Calculated properties

compound & symmetry & system & method & remark & result \\
\hline
Cu6S3SeTe2 & P3m1, no. 156 & - & PET-OMat-S (machine-learned potential) & - & shear modulus (Hill average) 11.19 GPa; Young's modulus (Hill average) 31.88 GPa; elastic constant C11 79.98 GPa; elastic constant C12 63.89 GPa; elastic constant C13 60.07 GPa; elastic constant C33 110.9 GPa \\
ScCu3Al2O6 & C2/m & - & PBEsol & - & volume 10.7 Å³ per atom \\
stannite Cu2ZnGeS4 & I-42m, no. 121 & - & PBEsol & - & volume 18.3 Å³ per atom \\
IrWO5 & Amm2 & +2% uniaxial strain along [010], other dimensions held & PBE & - & density of states within about 0.2 eV of the Fermi level 0.259 states/eV per atom \\
NiO2 & Fd-3m & - & PBE & - & formation energy -0.67 eV per atom \\
NaSbSeTe & P3m1, no. 156 & - & PET-OMat-S (machine-learned potential) & doubtful: it relaxed to a cell whose proportions differ from the given one's by over 8% & lowest optical phonon at the zone centre (negative if imaginary) 39.97 cm⁻¹ \\
SnGe4Si & Imm2, no. 44 & +2% (001) biaxial strain, out-of-plane dimension fixed & PBE & - & mean in-plane stress, positive in tension 2.352 GPa \\
Cd2TiSnO6 & R3, no. 146 & -1.6% isotropic strain within the (0001) plane & r2SCAN & doubtful & energy relative to the unstrained cell 6.716 meV/atom \\
Pt2AgZn & Pmmm, no. 47 & - & optB88-vdW & - & volume 15.8 Å³ per atom \\
Zn4SSe2Te & Fmm2, no. 42 & - & Stillinger-Weber (force field) & - & volume 23.5 Å³ per atom \\
CrAlO2Cl2 & Pmm2, no. 25 & uniaxial strain ∥ [010]: +3%, transverse dimensions constant & rev-vdW-DF2 & - & net magnetic moment 0.50 μB per atom \\
Ba2HgB2O6 & R-3m, no. 166 & - & PBEsol & doubtful: it includes the strain energy of another functional's geometry & formation energy -2.31 eV per atom \\
Mn2AlGa2 & Cmmm, no. 65 & - & MACE-MPA-0 (machine-learned potential) & - & volume 14.2 Å³ per atom \\
Na2SnPbI6 & P4/m, no. 83 & - & PBE & - & density 4.103 g/cm³; mean distance to the nearest neighbour 3.258 Å; lattice constant a 8.578 Å; lattice constant c 6.234 Å; mean distance from the Na site to its 8 nearest neighbours 3.990 Å \\
CuSnAl2S5 & P3m1, no. 156 & P = 4 GPa & rev-vdW-DF2 & - & density of states within about 0.2 eV of the Fermi level 0.329 states/eV per atom \\
SnGePbSiO8 & Imm2, no. 44 & - & PBEsol & - & volume 10.8 Å³ per atom \\
SnRuSe4 & Cmmm, no. 65 & lattice fixed to that of PbRuSe4 & PBE & - & net magnetic moment 0.00 μB per atom \\
Zn2Ga3AlO8 & R-3m, no. 166 & - & PBEsol & - & hole mass (harmonic mean over directions) 1.971 m_e \\
cubic ReO3 & Pm-3m & at 5 GPa & SCAN & doubtful & density of states within about 0.2 eV of the Fermi level 0.206 states/eV per atom \\
HfTa & P4/mmm, no. 123 & - & PBEsol & - & density of states within about 0.2 eV of the Fermi level 1.314 states/eV per atom \\
Co2PtNi2 & R-3m & - & PET-OMat-S (machine-learned potential) & - & lowest optical phonon at the zone centre (negative if imaginary) 69.20 cm⁻¹ \\
TiMoC & P3m1, no. 156 & - & rev-vdW-DF2 & - & density of states within about 0.2 eV of the Fermi level 0.623 states/eV per atom; mean Fermi velocity 2.066 10⁵ m/s \\
Ba2InVO6 & P4/mmm, no. 123 & - & PBEsol & - & lattice constant a 4.055 Å; lattice constant c 8.151 Å; density 6.646 g/cm³; mean distance to the nearest neighbour 2.124 Å \\
MnSi & Pm-3m, no. 221 & - & r2SCAN & - & density of states within about 0.2 eV of the Fermi level 0.898 states/eV per atom; mean Fermi velocity 4.192 10⁵ m/s \\